First-principles data

HSE06 gives MgHfZn$_{2}$ in Fm-3m, No. 225 a density of states within about 0.2 eV of the Fermi level of 0.250 states/eV per atom, a mean Fermi velocity of 7.048 10⁵ m/s, a shear modulus (Hill average) of 51.99 GPa, a Young's modulus (Hill average) of 129.8 GPa, an elastic constant C11 of 131.5 GPa and an elastic constant C12 of 63.21 GPa.
HSE06 predicts that Zr$_{4}$GaSiC$_{2}$ in P-6m2, No. 187 has a density of states within about 0.2 eV of the Fermi level of 0.285 states/eV per atom, a shear modulus (Hill average) of 103.6 GPa, a Young's modulus (Hill average) of 252.5 GPa, an elastic constant C11 of 286.9 GPa, an elastic constant C12 of 79.58 GPa and an elastic constant C13 of 86.55 GPa.
r2SCAN predicts that MgScZr$_{2}$C in P4/mmm, No. 123 has a density of states within about 0.2 eV of the Fermi level of 0.477 states/eV per atom, a Drude plasma energy (mean over directions) of 3.090 eV, a Drude plasma energy (in the basal plane) of 3.200 eV, a Drude plasma energy (along c) of 2.855 eV, a resistivity times mean free path, ρλ (mean over directions) of 20.64 10⁻¹⁶ Ω m² and a resistivity times mean free path, ρλ (in the basal plane) of 19.50 10⁻¹⁶ Ω m².
PBEsol predicts that Pt$_{5}$NiSi$_{3}$ in Amm2, No. 38 has a density of states within about 0.2 eV of the Fermi level of 0.219 states/eV per atom, a shear modulus (Hill average) of 58.31 GPa, a Young's modulus (Hill average) of 161.0 GPa, a Poisson's ratio (Hill average) of 0.380, a longitudinal speed of sound in a polycrystal of 4.495 km/s and a transverse speed of sound in a polycrystal of 1.976 km/s.
HISS gives Ca4PtPd in C2/m a density of states within about 0.2 eV of the Fermi level of 0.405 states/eV per atom.
LDA predicts that LaCuAs in P-6m2 has a density of states within about 0.2 eV of the Fermi level of 0.876 states/eV per atom and a mean Fermi velocity of 2.806 10⁵ m/s.
MS-B86bl gives Ti$_{3}$VC$_{2}$N$_{2}$ in R-3m, No. 166 a density of states within about 0.2 eV of the Fermi level of 0.381 states/eV per atom.
PBEsol gives SrPtAgGe2 in I-4m2 a density of states within about 0.2 eV of the Fermi level of 0.486 states/eV per atom, a shear modulus (Hill average) of 33.93 GPa, a Young's modulus (Hill average) of 89.97 GPa, an elastic constant C11 of 143.7 GPa, an elastic constant C12 of 40.51 GPa and an elastic constant C13 of 68.89 GPa.
HSEsol predicts that ordered Ta$_{0.5}$Nb$_{0.5}$ in P2$_{1}$/m, No. 11 has a density of states within about 0.2 eV of the Fermi level of 1.048 states/eV per atom and a mean Fermi velocity of 4.659 10⁵ m/s.
PBEsol predicts that Ni$_{5}$SiAs in P4/mmm, No. 123 has a density of states within about 0.2 eV of the Fermi level of 0.562 states/eV per atom, a shear modulus (Hill average) of 76.07 GPa, a Young's modulus (Hill average) of 203.2 GPa, an elastic constant C11 of 292.0 GPa, an elastic constant C12 of 139.7 GPa and an elastic constant C13 of 183.9 GPa.
PBEsol predicts that V$_{3}$InO$_{6}$ in R3, No. 146 has a density of states within about 0.2 eV of the Fermi level of 0.654 states/eV per atom, a spin polarisation near the Fermi level of 99.99 %, a shear modulus (Hill average) of 63.39 GPa, a Young's modulus (Hill average) of 173.0 GPa, an elastic constant C11 of 307.1 GPa and an elastic constant C12 of 189.8 GPa.
PBEsol gives HfRhNiCu in Pmmm, No. 47 a density of states within about 0.2 eV of the Fermi level of 0.293 states/eV per atom, a mean Fermi velocity of 2.879 10⁵ m/s, a shear modulus (Hill average) of 85.27 GPa, a Young's modulus (Hill average) of 224.0 GPa, a Poisson's ratio (Hill average) of 0.314 and a longitudinal speed of sound in a polycrystal of 5.049 km/s.
PBEsol predicts that Ti$_{5}$In in P-62m, No. 189 (biaxially strained by +0.5% in the (0001) plane) has a density of states within about 0.2 eV of the Fermi level of 0.928 states/eV per atom, an energy relative to the unstrained cell of 0.603 meV/atom and a mean in-plane stress, positive in tension of 1.089 GPa.
r2SCAN gives HfTa$_{2}$N in P4/nmm, No. 129 (under 6 GPa pressure) a density of states within about 0.2 eV of the Fermi level of 0.610 states/eV per atom.
rev-vdW-DF2+SOC gives ScPdCoIn in F-43m, No. 216 a density of states within about 0.2 eV of the Fermi level of 0.559 states/eV per atom, a largest spin moment on one atom of 0.924 μB and a largest orbital moment on one atom, in size of 0.067 μB.
PBEsol predicts that Y2Ni3P4 in P-4m2 has a density of states within about 0.2 eV of the Fermi level of 0.312 states/eV per atom, a shear modulus (Hill average) of 91.97 GPa, a Young's modulus (Hill average) of 228.7 GPa, an elastic constant C11 of 264.8 GPa, an elastic constant C12 of 79.65 GPa and an elastic constant C13 of 99.58 GPa.
LDA gives WH in P6$_{3}$/mmc, No. 194 a density of states within about 0.2 eV of the Fermi level of 0.328 states/eV per atom and a mean Fermi velocity of 4.927 10⁵ m/s.
HISS gives Ti$_{6}$In$_{2}$N in Fm-3m, No. 225 a density of states within about 0.2 eV of the Fermi level of 0.932 states/eV per atom.
HSE12s predicts that CeIrSi$_{3}$ in I4mm, No. 107 has a density of states within about 0.2 eV of the Fermi level of 0.238 states/eV per atom and a spin polarisation near the Fermi level of -3.91 %.
PBEsol gives Sr$_{2}$EuAl in P4mm, No. 99 a density of states within about 0.2 eV of the Fermi level of 1.169 states/eV per atom, a mean Fermi velocity of 1.971 10⁵ m/s, a spin polarisation near the Fermi level of 38.00 %, a shear modulus (Hill average) of 13.83 GPa, a Young's modulus (Hill average) of 33.30 GPa and an elastic constant C11 of 37.36 GPa.
HISS predicts that NiCuN in P4/nmm, No. 129 (under 12 GPa pressure) (remark: doubtful: it relaxed to a cell whose proportions differ from the given one's by over 8%) has a density of states within about 0.2 eV of the Fermi level of 0.215 states/eV per atom.
PBEsol predicts that ZrNb$_{3}$CN$_{3}$ in Amm2, No. 38 has a density of states within about 0.2 eV of the Fermi level of 0.348 states/eV per atom, a shear modulus (Hill average) of 173.3 GPa, a Young's modulus (Hill average) of 435.1 GPa, a Poisson's ratio (Hill average) of 0.255, a longitudinal speed of sound in a polycrystal of 8.119 km/s and a transverse speed of sound in a polycrystal of 4.656 km/s.
r2SCAN predicts that BaHgAsH in P4/nmm (-1% biaxial strain in the (001) plane) has a density of states within about 0.2 eV of the Fermi level of 0.080 states/eV per atom, an energy relative to the unstrained cell of 1.041 meV/atom and a mean in-plane stress, positive in tension of -0.713 GPa.
LDA gives Ag$_{3}$AuAl$_{4}$ in P4/mmm, No. 123 a density of states within about 0.2 eV of the Fermi level of 0.273 states/eV per atom.